First-principles data

Rb₂MgCdCl₆ in R3̄m | r2SCAN+rVV10 shifted to the HSE06 gap | n(E ⊥ c) at 589 nm: 1.71 | refractive index nc at 589 nm: 1.72
Ni₃Cu in R3̄m | DFT (r2SCAN) | imaginary part of the interband dielectric function at 0.5 eV: 77 | imaginary part of the interband dielectric function at 0.75 eV: 34 | imaginary part of the interband dielectric function at 1 eV: 25 | imaginary part of the interband dielectric function at 1.25 eV: 27 | imaginary part of the interband dielectric function at 1.5 eV: 23 | imaginary part of the interband dielectric function at 2 eV: 21
LiUF₅ in I4₁/a | r2SCAN+U | hole eff. mass (ab plane): 21 mₑ | effective hole mass along the crystallographic c axis: 42 mₑ
Y₃Mg₂Pd₂CuAl in Amm2 | DFT (r2SCAN) | unscreened plasma energy of the conduction electrons: 3.65 eV | lowest principal unscreened plasma frequency: 2.46 eV | energy of the lowest-lying plasmon: 12.46 eV | plasmonic quality factor −ε1/ε2 at 633 nm: 0.33 | solar energy absorption of an opaque layer: 37 % | luminous transmittance T_lum for a 10 nm thin film: 29 %
Ba₂ZnAsP in Pmmn | r2SCAN+rVV10 shifted to the HSE06 gap | index of refraction along a at a wavelength of 589 nm: 3.50 | n (E ∥ b, λ = 589 nm): 3.78 | refractive index nc at 589 nm: 3.43
strontium scandate (SrSc₂O₄) in C2/c | DFT (r2SCAN) | ratio of bulk modulus to shear modulus: 2.05 | vl: 7.21 km/s | shear-wave speed cs: 3.92 km/s | average sound speed v_avg: 4.37 km/s | T_Debye: 549 K | κph,min: 1.5 W/mK
KPr₂TaO₆ in C2/m | DFT (r2SCAN) (remark: 4f levels left out) | E_hull: 0.0 meV per atom | ρ_calc: 6.42 g cm⁻³ | spin-orbit-corrected formation energy per atom: -3.268 eV/atom
Bi₄As₂Se₃ in P3̄m1 | r2SCAN+rVV10 | per-atom electron population of the occupied Bi(6s) states: 1.9 | occupied Bi 6s band center relative to the valence band maximum: -10.56 eV | per-atom electron population of the occupied Bi(6p) states: 2.5 | per-atom electron population of the occupied As(4s) states: 1.7 | occupied As 4s band center relative to the valence band maximum: -10.26 eV | per-atom electron population of the occupied As(4p) states: 3.8
Sr₂AgZn₄Al₃ in P4̄m2 | DFT (r2SCAN) | reflectivity at 450 nm: 54 % | reflectivity at 550 nm: 62 % | reflectivity at 633 nm: 66 % | reflectivity at 650 nm: 67 %
magnesium oxide (MgO) in P4₂/mnm | DFT (r2SCAN) | per-atom electron population of the occupied O(2p) states: 5.5 | occupied O 2p band center relative to the valence band maximum: -1.13 eV
Ba₂SnGe in Amm2 | DFT (r2SCAN) | unscreened plasma energy of the conduction electrons: 1.73 eV | lowest principal unscreened plasma frequency: 0.81 eV | energy of the lowest-lying plasmon: 10.06 eV | solar energy absorption of an opaque layer: 60 % | luminous transmittance T_lum for a 10 nm thin film: 32 % | bandwidth of hyperbolic dispersion: 0.00 eV
K₂Mn₃Se₄ in Ibam | r2SCAN+rVV10 | mean atoms-in-molecules (AIM) basin volume for K: 21.8 Å^3 | mean atoms-in-molecules (AIM) basin volume for Mn: 14.3 Å^3 | mean atoms-in-molecules (AIM) basin volume for Se: 36.3 Å^3
HfZrSi₂ in Amm2 | DFT (r2SCAN) | CIE L*: 74 | CIELAB a* (+ red, − green): 2 | b*: 2 | C*ab: 3
K₂TlYF₆ in R3 | r2SCAN shifted to the HSE06 gap | n(E ⊥ c) at 589 nm: 1.53 | refractive index nc at 589 nm: 1.52
Au₅Sb in P4/mmm | DFT (r2SCAN) | dNN(Au–Au): 2.80 Å | shortest Au–Sb bond length: 2.91 Å
TlPdTe in C2/m | r2SCAN+rVV10 | density of electronic states at εF: 0.27 per eV per atom